First-principles data

Compound, Space group, System, Method, Result
Pb3O4, P42/mbc, interstitial F, "r2SCAN, against HSE06's band edges", "defect's donor level, below the conduction-band bottom 1.38 eV; defect's acceptor level, above the valence-band top 0.71 eV; defect's deepest level, from the nearer band edge 0.71 eV"
keatite (SiO2), P43212, V on Si's site, "r2SCAN, against HSE06's band edges", "defect's donor level, below the conduction-band bottom 4.37 eV; defect's acceptor level, above the valence-band top 5.15 eV; defect's deepest level, from the nearer band edge 3.20 eV; peak of the defect's emission 3.22 eV; defect's classical barrier to capture 2.27 eV"